Calculated properties

## Ni20B6Sn3 in Fm-3m, neutral Ni monovacancy (14-fold site), 29-atom cell
DFT-PBEsol results
remark: doubtful
total magnetic moment per cell: 0.001 Bohr magnetons

## CdHgSeTe in R3m, Sb substitutional on Se, 1 in 7
DFT-PBE results
remark: doubtful
total magnetic moment per cell: 0.239 Bohr magnetons
highest spin moment of any atom: 0.031 Bohr magnetons

## ZnInAlO4 in Imma, neutral In vacancy, 28-atom cell
DFT-PBEsol results
total magnetic moment per cell: 3 Bohr magnetons
highest spin moment of any atom: 0.328 Bohr magnetons

## TiSiC2 in P3m1, N substitutional on C (site 2 of 6), 1 in 24
DFT-r2SCAN results
total magnetic moment per cell: 0.996 Bohr magnetons
highest spin moment of any atom: 0.104 Bohr magnetons

## Mg6ZnO7 in C2/m, Sb substitutional on Mg (site 3 of 3), 1 in 18
mBJ results
total magnetic moment per cell: 1 Bohr magnetons
highest spin moment of any atom: 0.257 Bohr magnetons

## MnSe in R-3m, Te substituting for Se, 1 in 14
DFT-PBEsol results
remark: doubtful
total magnetic moment per cell: 0.000 Bohr magnetons

## zinc tin nitride in R3m, neutral Zn monovacancy, 28-atom cell
DFT (LDA) results
remark: doubtful: the moment doesn't fit the electron count, so bands are partly filled on this k-mesh
total magnetic moment per cell: 1.212 Bohr magnetons
highest spin moment of any atom: 0.208 Bohr magnetons

## InAl2N3 in P3m1, Si substitutional on Al (site 2 of 4), 1 in 12
DFT-r2SCAN results
remark: doubtful
total magnetic moment per cell: 0.125 Bohr magnetons
highest spin moment of any atom: 0.008 Bohr magnetons

## BiOBr, Zn substituting for Bi in a sheet, 1 in 8
DFT-PBEsol results
remark: doubtful: the moment doesn't fit the electron count, so bands are partly filled on this k-mesh
total magnetic moment per cell: 0.783 Bohr magnetons
highest spin moment of any atom: 0.063 Bohr magnetons

## B1 lithium hydride, neutral Li monovacancy, 54-atom cell
DFT-PBE results
remark: doubtful
total magnetic moment per cell: 0.000 Bohr magnetons
highest spin moment of any atom: 0.000 Bohr magnetons

## tungsten(VI) oxide in Pmmn, Ta substitutional on W, under -1% of biaxial strain in the (100) plane, 1 in 8
DFT-PBEsol results
remark: doubtful: the moment doesn't fit the electron count, so bands are partly filled on this k-mesh
total magnetic moment per cell: 0.778 Bohr magnetons
highest spin moment of any atom: 0.063 Bohr magnetons

## CaPtO3 in Cmcm, neutral Ca antisite on the Pt site, 30-atom cell
DFT-r2SCAN results
total magnetic moment per cell: 2 Bohr magnetons
highest spin moment of any atom: 0.287 Bohr magnetons

## CdZn4S5 in R3m, N substitutional on S (site 2 of 5), 20% N
DFT-PBE results
total magnetic moment per cell: 0.903 Bohr magnetons
highest spin moment of any atom: 0.504 Bohr magnetons

## Mg3MnO4 in C2/m, Ni substituting for Mn, 1 in 6
DFT-HSE06 results
total magnetic moment per cell: 3 Bohr magnetons
highest spin moment of any atom: 4.209 Bohr magnetons

## MoSeTe in P3m1, Nb substitutional on Mo (site 2 of 4), 8.33% Nb
rev-vdW-DF2 results
remark: doubtful
total magnetic moment per cell: 0.301 Bohr magnetons
highest spin moment of any atom: 0.083 Bohr magnetons

## β-gallium(II) sulfide, neutral S antisite on the Ga site, 32-atom cell
PBE+D3(BJ) results
total magnetic moment per cell: 1 Bohr magnetons
highest spin moment of any atom: 0.304 Bohr magnetons

## KLaTi2O6 in P4/mmm, Ba substitutional on La, 1 in 4
WC results
remark: doubtful
total magnetic moment per cell: 0.492 Bohr magnetons
highest spin moment of any atom: 0.030 Bohr magnetons

## wurtzite aluminum nitride in P6_3mc, C substitutional on N, 5.56% C
DFT-r2SCAN results
total magnetic moment per cell: 0.998 Bohr magnetons
highest spin moment of any atom: 0.315 Bohr magnetons

## arsenic tritelluride, neutral Te antisite on the As site in a sheet, 30-atom cell
DFT-PBEsol results
remark: doubtful: it relaxed to a cell whose proportions differ from the given one's by over 8%
total magnetic moment per cell: 1 Bohr magnetons
highest spin moment of any atom: 0.169 Bohr magnetons

## Al5AsSb4 in R3m, Sn substitutional on Sb (site 4 of 4), 1 in 16
DFT-PBEsol results
remark: doubtful: the moment doesn't fit the electron count, so bands are partly filled on this k-mesh
total magnetic moment per cell: 0.556 Bohr magnetons
highest spin moment of any atom: 0.093 Bohr magnetons

## Ba2ScTaO6 in Amm2, N substitutional on O (next to 2 Ta), 1 in 18
DFT-PBE results
remark: doubtful: the moment doesn't fit the electron count, so bands are partly filled on this k-mesh
total magnetic moment per cell: 0.555 Bohr magnetons
highest spin moment of any atom: 0.197 Bohr magnetons

## thortveitite-type scandium disilicate, Ti substitutional on Sc, 1 in 10
RPBE results
total magnetic moment per cell: 1 Bohr magnetons
highest spin moment of any atom: 0.883 Bohr magnetons

## Bi2Si3O9 in P6_3/m, Hf substitutional on Bi, 1 in 4
HSE06@PBE results
remark: doubtful
total magnetic moment per cell: 1 Bohr magnetons

## Y3InN4 in R-3m, neutral In monovacancy, under +1.2% of biaxial strain in the (0001) plane ({111} on the underlying cubic axes), 32-atom cell
DFT (LDA) results
remark: doubtful: the moment doesn't fit the electron count, so bands are partly filled on this k-mesh
total magnetic moment per cell: 0.867 Bohr magnetons
highest spin moment of any atom: 0.088 Bohr magnetons